Calculated properties

At the r²SCAN+rVV10 level, the (10-11) surface of ZrTaAsS [P3m1] shows a surface energy per unit area of 2.08 J/m².
According to DFT-r2SCAN, the (21-30) surface of Sc3SiN2 [P63/mmc] has a surface energy per unit area of 1.72 J/m².
At the DFT-r2SCAN level, a (101)-oriented surface of chalcopyrite-type N₂NaP (remark: may be polar) shows a surface energy per unit area of 2.04 J/m².
At the r²SCAN+rVV10 level, a (0001)-oriented surface of AsKSi [P6₃mc] shows a surface energy per unit area of 0.58 J/m².
According to DFT-r2SCAN, a (101)-oriented surface of BeSiTe₄Zn [I4̄] has a surface energy per unit area of 0.28 J/m².
According to DFT-r2SCAN, a (0001)-oriented surface of molybdenum difluoride dioxide (MoO₂F₂) [R3c] has a surface energy per unit area of 0.22 J/m².
According to DFT-r2SCAN, a (301̄)-oriented surface of yttrium zirconium ruthenium nitride (Y₄ZrRu₂N) [C2/c] has a surface energy per unit area of 1.38 J/m².
According to DFT-r2SCAN, a (011̄3)-oriented surface of N₂SY₃ [P3̄m1] has a surface energy per unit area of 1.19 J/m².
At the DFT-r2SCAN level, a (102)-oriented surface of CoGeNiSbZr₂ [I2₁2₁2₁] (NSP calculation) shows a surface energy per unit area of 1.99 J/m².
At the DFT-r2SCAN level, a (101̄2)-oriented surface of DyGaSn intermetallic [P6₃/mmc] shows a surface energy per unit area of 0.65 J/m².
According to r²SCAN+rVV10, a (112̄1)-oriented surface of Al₃La₃LiSe₁₄Y₃ [P3] has a surface energy per unit area of 0.73 J/m².
According to r²SCAN+rVV10, the (103) surface of Cd2SnSiAs4 [I-4] has a surface energy per unit area of 0.81 J/m².
According to r²SCAN+rVV10, the (100) surface of Cd2GaSbS2 [Cmc21] has a surface energy per unit area of 0.45 J/m².
At the r²SCAN+rVV10 level, the (20-21) surface of TaAu2 [P6/mmm] shows a surface energy per unit area of 2.20 J/m².
According to DFT-r2SCAN, a (100)-oriented surface of barium aluminum silicide (Ba₃Al₇Si₁₆) [P4̄3n] has a surface energy per unit area of 0.96 J/m².
At the DFT-r2SCAN level, a (101̄4)-oriented surface of B₂GeO₆Sr [R3̄] shows a surface energy per unit area of 0.71 J/m².
According to r²SCAN+U, a (110)-oriented surface of rubidium manganese hafnium fluoride (RbMnHfF₇) [Cmcm] has a surface energy per unit area of 0.43 J/m².
At the r²SCAN+rVV10 level, a (100)-oriented surface of BrF₃O₄Sb₄ [Pm] shows a surface energy per unit area of 0.23 J/m².
According to DFT-r2SCAN, a (130)-oriented surface of lead zirconium oxide (PbZrO₃) [Imma] has a surface energy per unit area of 1.03 J/m².
According to r²SCAN+rVV10, a (21̄1̄7)-oriented surface of cesium gold bromide (Cs₂Au₆Br) [P3̄] has a surface energy per unit area of 0.64 J/m².
At the DFT-r2SCAN level, a (021)-oriented surface of rhenium rhodium boride (Re₂RhB) [Cmcm] shows a surface energy per unit area of 2.85 J/m².
According to DFT-r2SCAN, a (112̄0)-oriented surface of lanthanum silver titanium oxide (LaAgTi₂O₆) [R3] has a surface energy per unit area of 1.12 J/m².
At the DFT-r2SCAN level, a (110)-oriented surface of magnesium gallium selenide (MgGa₄Se₇) [Imm2] (remark: perhaps lowered by a distortion) shows a surface energy per unit area of 0.43 J/m².
According to DFT-r2SCAN, a (221)-oriented surface of Nb₆PtAl intermetallic [Pm3̄] has a surface energy per unit area of 2.38 J/m².
According to r²SCAN+rVV10, a (011̄)-oriented surface of As₇B₅₅BeSi₇ [P1] (remark: may be polar) has a surface energy per unit area of 2.80 J/m².
At the r²SCAN+D4 level, a (21̄1)-oriented surface of C₂H₆B₂F₂ [P1̄] shows a surface energy per unit area of 0.11 J/m².
According to DFT-r2SCAN, a (010)-oriented surface of AlCu₃GeS₅ [Cc] has a surface energy per unit area of 0.57 J/m².
According to r²SCAN+rVV10, a (111)-oriented surface of Cs₄Se₇Si₄Te₃ [P2₁3] has a surface energy per unit area of 0.18 J/m².
According to DFT-r2SCAN, a (0001)-oriented surface of zirconium tungstate (ZrW₂O₈) [P3̄m1] has a surface energy per unit area of 0.17 J/m².
According to DFT-r2SCAN, a (210)-oriented surface of Ga₂GeMgN₄ [Pmn2₁] has a surface energy per unit area of 1.89 J/m².
According to DFT-r2SCAN, a (112)-oriented surface of lithium magnesium gold arsenide (LiMg₂AuAs₂) [I4̄2d] has a surface energy per unit area of 0.48 J/m².
At the r²SCAN+rVV10 level, the (110) surface of Nb5AlSb2 [I4/mcm] shows a surface energy per unit area of 1.97 J/m².